Compound; Space group; Case; Theory; Result
UHg2; P6/mmm; +3.6% biaxial strain in the (0001) plane; PBEsol+SOC; net magnetic moment 1.03 μB per atom
C6H14N2Te10; P-1; uniaxial [100] strain of -2.4%; r2SCAN+D3(BJ); calculated band gap 0.73 eV